Computed values

We ran r2SCAN+rVV10 on a Nb₂₁S₈(110) [I4/m]/As₂Te₃(201) [C2/m] stack and found that its shortest distance across is 2.53 Å and its interface dipole is -1.12 eV. We ran r2SCAN+rVV10 on P6/mmm YSi2(10-10) on Pm-3m SrTiO3(100) and found that its shortest distance across is 1.83 Å and its interface dipole is 0.277 eV. When a Ti₂O₃(0001) [R-3c]/YAlO₃(110) [Pnma] stack is calculated with r2SCAN+rVV10, the shortest distance across is 1.89 Å and the interface dipole is 0.872 eV. We ran r2SCAN+rVV10 on a TiN(100) [Fm-3m]/RbF(100) [Fm-3m] stack and found that its shortest distance across is 2.13 Å and its interface dipole is 2.07 eV.